Computed values

the reaction Ru(PhEt)(chd)* → Ru(PhEt)* + chd* on Ru(0001) precovered with 10.1 H per nm² (1.59 nm² cell, PhEt: ethylbenzene, chd: 1,3-cyclohexadiene) was studied in rev-vdW-DF2 (remark: this method missed its lab check on clean surfaces' barriers; the search may have missed a lower arrangement of the layer; only an estimate, as no saddle converged), where its activation barrier from the adsorbed reactant equals 3.70 eV and its energy of the transition state relative to the gas-phase reactant equals 2.12 eV.
Within RPBE//rev-vdW-DF2, CH3CH* dissociation into CH3* and CH* on Mo(321) is found to have an activation barrier from the adsorbed reactant of 0.82 eV.